Calculated properties

[r2SCAN and r2SCAN+rVV10] YPSe2S2 (P-1, no. 2): frequency of the highest polar LO mode = 545 cm-1